Calculated properties

Crystal & Symmetry & System & Functional & Remark & Result \\
\hline
As1 Br1 W1 & No. 164 & - & MS2 & - & density of states N(E) averaged over approximately E$_F$ ± 0.4 eV 0.204 states/eV per atom \\
YBa2Cu3O7 & Pmmm & -1% uniaxial strain along [100] & DFT (PBEsol) & doubtful & density of states N(E) averaged over approximately E$_F$ ± 0.4 eV 0.331 states/eV per atom \\
tungsten germanide (W$_5$Ge$_3$) & No. 193 & under biaxial strain of -1% in the (10$\bar{1}$0) plane & DFT (PBE) & - & density of states N(E) averaged over approximately E$_F$ ± 0.4 eV 0.675 states/eV per atom \\
NiPt intermetallic & No. 166 & spin polarisation off & SCAN & doubtful & density of states N(E) averaged over approximately E$_F$ ± 0.4 eV 1.537 states/eV per atom \\
tantalum tungsten selenide (TaW$_3$Se$_8$) & No. 25 & under biaxial strain of +3% in the (010) plane & DFT (r2SCAN) & doubtful & density of states N(E) averaged over approximately E$_F$ ± 0.4 eV 0.233 states/eV per atom \\
niobium tungsten selenide (NbW$_3$Se$_8$) & No. 25 & under biaxial strain of -2% in the (010) plane & GFN1-xTB (tight binding) & - & density of states N(E) averaged over approximately E$_F$ ± 0.4 eV 0.318 states/eV per atom; energy difference ΔE with respect to the unstrained lattice 8.404 meV/atom; direction-averaged in-plane stress σ$_{ip}$ (positive for tension) -3.693 GPa \\
AgZr$_2$ intermetallic & No. 227 & - & DFT (PBE) & - & density of states N(E) averaged over approximately E$_F$ ± 0.4 eV 1.330 states/eV per atom; energy per atom referenced to the Cmmm structure -7.32 meV/atom \\
hafnium titanium silicide (HfTiSi$_2$) & No. 26 & under biaxial strain of +1.5% in the (001) plane & DFT-LDA & - & density of states N(E) averaged over approximately E$_F$ ± 0.4 eV 0.355 states/eV per atom; energy difference ΔE with respect to the unstrained lattice 6.193 meV/atom; direction-averaged in-plane stress σ$_{ip}$ (positive for tension) 4.316 GPa \\
hafnium tantalum carbide (HfTaC$_2$) & No. 8 & - & DFT (PBE) & - & density of states N(E) averaged over approximately E$_F$ ± 0.4 eV 0.261 states/eV per atom \\
tantalum titanium tin selenide (TaTi$_2$SnSe$_8$) & No. 10 & at 2 GPa & r²SCAN+D3(BJ) & doubtful & density of states N(E) averaged over approximately E$_F$ ± 0.4 eV 0.293 states/eV per atom \\
hafnium vanadium silicide (HfV$_3$Si$_8$) & No. 38 & [001] axis strained uniaxially by -0.75% & rSCAN & - & density of states N(E) averaged over approximately E$_F$ ± 0.4 eV 0.476 states/eV per atom \\
Cu$_2$FeSnSe$_4$ (CFTSe) & No. 121 & - & DFT (r2SCAN) & - & density of states N(E) averaged over approximately E$_F$ ± 0.4 eV 0.248 states/eV per atom; largest on-site spin moment 3.177 Bohr magnetons \\